DFT results

rSCAN gives NbS (space group No. 194) (initial structure: wurtzite) an average vF of 3.709 10⁵ m/s.
MS1 gives CsCl-type AlIr (remark: doubtful) an average vF of 4.305 10⁵ m/s.
DFT-HSE06 predicts that Ir3Ru (space group No. 221) (remark: doubtful) has an average vF of 9.018 10⁵ m/s.
DFT-PBEsol gives Pd3Al (space group Cmmm) (on the lattice of Ni3Al) (remark: doubtful) an average vF of 5.140 10⁵ m/s.
OFR2 predicts that L12 SnNi3 ((001)-plane biaxial strain: +1%) has an average vF of 1.477 10⁵ m/s, an E_strain of 1.798 meV atom⁻¹ and an average of the two in-plane principal stresses (tension taken as positive) of 2.590 GPa.
DFT-r2SCAN predicts that HgAgLa2 (space group No. 225) has an average vF of 4.035 10⁵ m/s, a modulus of rigidity (Hill average) of 16.24 GPa, a VRH Young's modulus of 44.37 GPa, an elastic constant C11 of 67.70 GPa, an elastic constant C12 of 48.81 GPa and an elastic constant C44 of 23.35 GPa.
DFT-PBEsol gives AlGaNSb (space group No. 156) (remark: doubtful) an average vF of 8.985 10⁵ m/s.
vdW-DF-cx gives In2Si (space group No. 225) an average vF of 9.136 10⁵ m/s.
AM05 predicts that B2 CuPd (space group No. 221) has an average vF of 3.035 10⁵ m/s.
PBEsol+SOC gives NiAs-type ScTe (space group No. 194) (remark: doubtful) an average vF of 2.847 10⁵ m/s.
SOGGA11 predicts that AlB2-type Ga2Ba (space group No. 191) (remark: doubtful) has an average vF of 4.214 10⁵ m/s.
DFT-HSE06 gives S (space group No. 221) (remark: doubtful) an average vF of 17.63 10⁵ m/s.
DFT (LDA) gives SnAuSb (space group No. 216) an average vF of 6.992 10⁵ m/s.
DFT-HSE06 predicts that alpha-Ta2C (space group P-3m1) (-4.5% biaxial strain in the (10-10) plane, other dimensions held) (remark: doubtful) has an average vF of 5.681 10⁵ m/s.
DFT (LDA) predicts that RhNiHf2 (space group No. 123) (remark: doubtful) has an average vF of 4.207 10⁵ m/s.
DFT (LDA) predicts that Pt2NbLi (space group No. 123) (remark: doubtful) has an average vF of 5.434 10⁵ m/s.